First-principles data

Formula & System & Method & Remark & out-of-plane electric field E_film (negative if opposed to the polarization P) [MV/cm] \\
\hline
shorted metal-ferroelectric-metal structure of Pca2_1 Hf0.5Zr0.5O2(001) with W(110) as top and bottom electrodes & 8 cation planes thick, ordered alloy, bcc W strained to fit the film, single domain, polarization counted from cubic fluorite, with Si in place of all the outermost cations at its top interface, polarized away from the top interface & r2SCAN+rVV10 & not checked against measurements; an interface reacted & 0.9 \\
a shorted capacitor of polar (Pca21) Hf0.5Zr0.5O2 (111) between Ru(0001) electrodes & 6 cation planes thick, ordered alloy, hcp Ru strained to fit the film, abrupt single-domain model, polarization counted from cubic fluorite, with Al in place of the metal of the electrode's first plane at its top interface, polarized toward the top interface & r2SCAN+rVV10 & not checked against measurements & -2.2 \\